Simulation summary

Formula, Symmetry, Case, Theory, Remark, Result
Hf₀.₅Zr₀.₅O₂ in the monoclinic P21/c phase with cation-site fractions of 3.12% Gd and 3.12% Sc and a compensating O-site vacancy fraction of 1.56%, -, "stress-free, Hf₁₅Zr₁₅GdScO₆₃ SQS supercell, one configuration", DFT-r2SCAN, not checked against measurements, "pseudocubic lattice parameter, shortest axis 5.150 Å; length of the middle pseudocubic axis 5.216 Å; longest pseudocubic lattice parameter 5.310 Å"
gas-phase reaction SiH3(NMe2) + NH3 → SiH3(NH2) + HNMe2, -, -, r2SCAN-D4//PBE0-D3(BJ), not checked against measurements; the barrier from the reactants' complex may be much higher, "apparent enthalpy barrier of the single step at 298 K, relative to infinitely separated reactants 91.2 kJ/mol"
"wurtzite-type AlN with scandium on 16.7% of the cation sites, segregated to every second (0001) plane", -, "σ = 0, Al₄₀Sc₈N₄₈ supercell", DFT-HSE06, the same calculation in r2SCAN+rVV10 missed its lab check, electronic dielectric constant in the basal plane 4.47; ε∞ (E ∥ c) 4.61
monoclinic HfO₂, No. 14, "Rh substitutional on Hf, net magnetization 1 μB (q = -4), 0 μB (q = -5)", DFT-HSE06, one charge is never the lowest (negative U); such energies were too low in their lab check, optical ionization energy (vertical) for electron detrapping from charge -5 1.71 eV
"W (110), bare", -, "reaction Mo(cht)(CO)3 → Mo(cht)(CO)2* + CO* (Mo(cht)(CO)3 = tricarbonyl(cycloheptatriene)molybdenum) at a full inhibitor layer of 3-hexyne (bound by hexyne → C6H9* + ½ H2; 3.4 per nm²), less one molecule per cell,, surface cell area 1.48 nm²", optB88-vdW//r2SCAN+rVV10, not checked against measurements; a spectator ligand has slipped on or left its metal, energy of the adsorbed products relative to the separated reactants -2.24 eV
Cl at the fcc Cu Σ19(331)[1-10] symmetric tilt grain boundary, -, "solute at the most compressed Cu site of the GB, 1 atom per 1.11 nm²", DFT-r2SCAN, this method missed its lab check, segregation energy relative to a substitutional site in bulk Cu (negative = favorable segregation) 0.08 eV
O₂Si, No. 152, "α-quartz structure, (10-11)[-12-10] shear, all other stress components relaxed", RPBE, "the indices depend on the axes' setting, which may be turned 180° about c from the usual one", shear component of the Cauchy stress at an imposed shear strain of 1.4% 0.90 GPa; shear component of the Cauchy stress at an imposed shear strain of 3.5% 2.24 GPa; shear component of the Cauchy stress at an imposed shear strain of 5.2% 3.33 GPa; shear component of the Cauchy stress at an imposed shear strain of 6.1% 3.83 GPa
amorphous In-Ga-Zn oxide (In:Ga:Zn = 3:1:1), -, "O atom (bonded to 3 In; to 4 In without the defect; 3.22 Å from the defect) at an O vacancy holding one H (charge +1; as H on metal; the missing O was bonded to 3 In and 1 Ga; nearest metals Ga at 2.0 Å, In at 2.3 Å, In at 2.4 Å, In at 2.5 Å and In at 2.9 Å)", LAK on r2SCAN geometries, such values missed their lab check; a learned potential made the glass, ¹⁷O quadrupolar coupling constant C_Q -3.56 MHz
monolayer MoS₂ with an adsorbed Bi_5 cluster, -, "minimum-energy configuration found, non-reacted with the surface", DFT-PBEsol, the same calculation in r2SCAN+rVV10 missed its lab check, Eb = [n E_adatom/slab − E_cluster/slab − (n − 1) E_slab]/n 2.02 eV; energy to remove one atom from the cluster as an isolated adatom 1.49 eV; Eb = (E_slab + n E_atom − E_cluster/slab)/n 2.36 eV; splitting energy into 3-atom + 2-atom adsorbed clusters 2.41 eV
"freestanding ZrO₂ membrane with (001) faces and 2 cation layers, derived from the tetragonal P42/nmc polymorph", -, "planes indexed using lattice constants 3.6, 3.6, 5.2 Å, after adsorption of 2 H₂O on each face of the 26 Å² cell", LDA on r2SCAN+rVV10 geometries, "not checked against measurements; the film left that phase as it relaxed, and what it became depends on the search; sensitive to the arrangement of H", absolute electrostatic potential energy difference between the vacuum regions on either side of the slab 0.00 eV
Rh, -, substitutional Hf atom, RPBE, the same calculation in PBEsol missed its lab check, "elastic dipole P, with Pij = P δij (positive for expansion of the host) 9.0 eV"
the gas-phase dissociation CHF3 → CHF2 + F, -, -, ωB97M-V//ωB97X-D3(BJ), not checked against measurements, BDE(0 K) 5.44 eV
a-TiO₂ slab with 4.1 surface OH per nm², -, "MoCl5 adsorbed on a full inhibitor layer of butylphosphonic acid (bound by BuPO3H2 + OH* → PC4H10O3* + H2O; 3.4 per nm²), surface cell area 1.46 nm²", rev-vdW-DF2//r2SCAN+rVV10, not checked against measurements; one patch of a glass that a learned potential made, energy change on adsorption of the intact molecule (negative if bound) -0.69 eV
interstitial molecular H₂ in amorphous In-Ga-Zn-O with In:Ga:Zn of 4:2:3, -, average over sites adjacent to voids, r2SCAN + transition-state theory, a learned potential made the glass; not checked against measurements, "log10 of the rate per second for H₂ converting to one H on a metal site and a hydroxyl, lowest-barrier path, charge 0, at 100 °C 7.1; log10 of the rate per second for H₂ converting to one H on a metal site and a hydroxyl, lowest-barrier path, charge 0, at 250 °C 8.6; log10 of the rate per second for H₂ converting to one H on a metal site and a hydroxyl, lowest-barrier path, charge 0, at 400 °C 9.5"
h-BN, -, Ca substitutional on B, DD-RSH-CAM, this method missed its lab check, donor level (+/0) above Ev 1.92 eV; donor level (+/0) below Ec 4.81 eV; acceptor level (0/-) above Ev 3.00 eV; acceptor level (0/-) below Ec 3.73 eV
CH₃OH* + F* -> CH₃O* + HF* on Ir (111), -, -, RPBE//rev-vdW-DF2, not checked against measurements, ΔEr (each adsorbed species calculated separately) 0.21 eV
the gas-phase dissociative ionization e⁻ + MgF(NH2) → MgF⁺ + NH2 + 2 e⁻, -, -, PBE0-D3(BJ)//ωB97X-D3(BJ), not checked against measurements, thermochemical threshold Eth(0 K) 11.30 eV
the reaction (Cp)* → CHCHCHCHCH* on Si-terminated NbSi2(10-12), -, -, optB88-vdW//rev-vdW-DF2, the same calculation in rev-vdW-DF2 missed its lab check, activation energy from the adsorbed reactant 1.32 eV
C2/m β-Ga₂O₃ with 2.78% F-for-O substitution (1.6×10²¹ dopants per cm³), -, "r2SCAN cell dimensions of the dopant-free crystal, periodic neutral dopants, site 3-fold coordinated by Ga (1 of these tetrahedral), local point group m, spin-orbit effects excluded", HSE06 on r2SCAN geometries, "not checked against measurements; another form is close in energy, and other methods may prefer it", "relative band velocity at EF (doped/undoped, with the dopant-array band-folding correction) 1.03; spectral weight retained by the unfolded band at EF 97 %; F band character at EF 1.2 %; wavefunction weight of the undoped band on the replaced atom at kF 1.5 %"
GaP, -, "antisite P on the Ga sublattice, energetically preferred configuration in each charge state", DD-r2SCAN, not checked against measurements, donor level (+/0) above Ev 1.27 eV; linear pressure coefficient of ε(+1/0) − E_VBM -8 meV/GPa; d[EC − ε(+1/0)]/dP -9 meV/GPa
single molybdenum adatom on two pseudomorphic layers of Nb on Mo(110), -, -, r2SCAN+rVV10, the added element's arrangement is assumed, nearest-neighbour distance to Nb at the saddle point for the most facile hop 2.39 Å; height above the topmost atom of the clean surface at the saddle point of the lowest-barrier hop 1.80 Å; Bader charge at the transition state of the lowest-barrier hop -0.38 e; magnitude of the adatom's Hirshfeld magnetic moment (spin only) at the easiest hop's transition state 0.60 Bohr magnetons
amorphous indium-zinc oxide (1:2 In:Zn), -, "O atom (neighbours Zn at 2.02 Å (which has 4 O), Zn at 2.06 Å (4 O), Zn at 2.08 Å (4 O), In at 2.13 Å (5 O); 2.32 Å from the defect) at an O vacancy (charge +2; the missing O was bonded to 3 In and 2 Zn; nearest metals Zn at 2.2 Å, In at 2.4 Å, In at 2.4 Å, Zn at 2.4 Å and In at 2.6 Å)", DFT-r2SCAN, "not checked against measurements; a learned potential made the glass; without the cell's charged background, about 0.2 eV higher per unit of positive charge; with the core hole its sign may differ", "initial-state O 1s binding energy relative to the average for oxygen in the defect-free film 0.58 eV; O 1s BE shift (initial state only, same atom, defective minus pristine) 0.97 eV"
PF3 adsorbed on Ru(0001), -, -, detailed balance with unit sticking on optB88-vdW//rev-vdW-DF2, the same calculation in rev-vdW-DF2 missed its lab check on binding energies, log10 of the thermal desorption rate constant k_des in s⁻¹ at 200 °C -1.7; log10 of the thermal desorption rate constant k_des in s⁻¹ at 300 °C 1.5; log10 of the thermal desorption rate constant k_des in s⁻¹ at 400 °C 3.6
diamond cubic Si, Fd-3m, "B on Si's site next to interstitial Fe, charge +1, spin 2, about Cs symmetry, nucleus: Si with 4 Si at 2.36 to 2.42 Å and 1 Fe at 2.74 Å, 2.74 Å from the atom with the most spin", DD-PBE0 on HSE06 geometries, -, local spin population from Voronoi analysis 0.031 electrons
"CoSi₂(111) (bare, Si-Co-Si termination)", -, "surface Co atom (bonded to 7 Si, and to B of the adsorbate; 0.4 Å below the adsorbate-free surface's top heavy atom) beside reacted BF3 (split into BF2 (on Co) and F (on Si)), adsorbate coverage of 0.91 per nm²", r2SCAN+rVV10, other products may be lower, minimum bond distance r_min(Co–Si) 2.23 Å; length of the longest cobalt–silicon bond 2.47 Å; d(Co–B_ads) 2.05 Å
reaction Me-amd* → CH3NC(CH3)NCH2* + H* on Co/Si-terminated CoSi(100), -, "Me-amd: N,N'-dimethylacetamidinate", harmonic transition-state theory on r2SCAN+rVV10//rev-vdW-DF2, the same calculation in rev-vdW-DF2 missed its lab check on barriers; the slab's lower magnetic state isn't used, lg(k_fwd/s⁻¹) at 200 °C 6.6; lg(k_fwd/s⁻¹) at 300 °C 7.6; lg(k_fwd/s⁻¹) at 400 °C 8.4; log10 of the backward rate constant in site⁻¹ s⁻¹ at 300 °C and unit coverages 10.5
oxygen vacancy occupied by one hydrogen atom in amorphous InGaZnO₄ (quench rate 3 K/ps), -, "site mean, EF set to the CBM, μ values = ½E(O₂) and ½E(H₂)", DFT-HSE06, "a learned potential made the glass; not checked against measurements; some of its traps are shallow in r2SCAN, and may ionise in a larger cell", charged-state formation energy (q = -1) 4.63 eV
aqueous cleavage of the Si-F bond of SiF3-F by HO2⁻ (keeping its O-O bond), -, "microsolvated by 3 extra waters, 1 mol/L etchant, associative route", LC-ωPBE-D3(BJ)/SMD//B3LYP-D4, this method missed its lab check, "Gibbs energy of the fourth transition state relative to the separated reactants (Si-F breaks and 3 H transfers, 25 °C) -35.4 kJ/mol; relative Gibbs energy of the post-reaction complex (25 °C, separated reactants as zero) -65.3 kJ/mol"
amorphous 1:3:2 indium-gallium-zinc oxide, -, "O atom (bonded to 1 In and 2 Ga; 2.44 Å from the defect) at interstitial H (charge -1; as a hydroxyl; nearest metals Ga at 2.4 Å, Zn at 2.6 Å, In at 2.9 Å, Zn at 3.0 Å and Zn at 3.0 Å)", DFT-r2SCAN, "such values missed their lab check; a learned potential made the glass; metals trap two of the electrons, and in HSE06 such forms are almost never as stable as charge +1; includes a lasting rearrangement of the glass", ¹⁷O quadrupolar coupling constant C_Q 4.38 MHz; quadrupole asymmetry parameter η 0.46
"transition state in the aqueous cleavage of the In-O bond of In(OH)2(H2O)-OSn(OH)3 (a cluster model of an oxide of In, Ga, Zn or Sn, such as IGZO or ITO) by water", -, "3 further explicit waters, in pure water, hydrolysis; at this point: In-O breaks", B3LYP-D4/C-PCM, -, indium–oxygen separation along the bond to the leaving group 2.971 Å; magnitude of the imaginary wavenumber 93 cm^-1
HfO₂:Gd (12.5 cat%) in the monoclinic P21/c phase with compensating V_O on 3.12% of sites, -, "epitaxially strained to the (001) plane of the polar phase at -2% biaxial strain, in its own lowest-energy orientation, single Hf₂₈Gd₄O₆₂ SQS", DFT-PBEsol, not checked against measurements; 4f levels left out, calculated bandgap energy (counting any defect levels) 3.77 eV
perovskite BaZrO3 with 4 Ca for Ba in 8 formula units, -, "one quasi-random cell, stress-free, space group Pm, pseudocubic axes a ≤ b ≤ c", DFT-PBEsol, "the same calculation in r2SCAN+rVV10 missed its lab check; the perovskite cell's tilts and polarity may come from its cation order; the cell is polar, so this may be a frozen ferroelectric's response", "soft-mode wavenumber along a 66 cm^-1; b-axis soft-mode frequency 75 cm^-1; soft TO mode frequency for E ∥ c 155 cm^-1; proportion of the ionic dielectric response along a arising from the soft phonon 0.14; b-axis soft-mode contribution normalized to the b-axis ionic dielectric constant 0.27; soft-mode fraction of the ionic dielectric tensor component ε_ion,cc 0.18"